Calculated properties

indium nitride (P6₃mc, No. 186), inversion boundary (IDB* model) with (10-10) boundary plane, in-plane biaxial strain of −2% (negative = compressive) / DFT (r2SCAN) / expansion normal to the fault plane: 0.067 Å
aluminum nitride (P6₃mc, No. 186), (0001) I1 intrinsic stacking fault, free-hole density of 2×10²⁰ /cm³ / DFT (r2SCAN) / expansion normal to the fault plane: 0.035 Å
BN (F-43m), intrinsic stacking fault on (111), under 2% compressive biaxial strain in the plane / DFT (r2SCAN) / expansion normal to the fault plane: 0.034 Å / electron potential energy discontinuity at the fault, positive if higher on the cation-face side: 0.056 eV
Be (P63/mmc), coherent twin boundary on (10-11) / DFT (r2SCAN) (remark: rough) / expansion normal to the fault plane: 0.06 Å
silicon carbide (P6₃mc, No. 186), single Shockley stacking fault (1SSF) (3,1) on the (0001) plane, 4H, Zhdanov sequence towards the Si face, in-plane biaxial tension, strain 2% / DFT (r2SCAN) / expansion normal to the fault plane: 0.001 Å / electron potential energy discontinuity at the fault, positive if higher on the cation-face side: -0.005 eV
AlAs (F-43m), antiphase boundary on (110), after sliding sideways from the ideal structure, with 10×10²⁰ free holes per cm³ / DFT (r2SCAN) / expansion normal to the fault plane: 0.046 Å
random fcc Al₀.₉₁₇Ga₀.₀₈₃ alloy sheared on (111) by half of 1/6[11-2], in the absence of segregation / DFT (r2SCAN) (remark: rough) / dilation normal to the fault plane: 0.11 Å
I2 basal stacking fault on (0001) in an hcp Ru₀.₉₁₇W₀.₀₈₃ random solid solution, in the absence of segregation / DFT (r2SCAN) (remark: rough) / dilation normal to the fault plane: 0.08 Å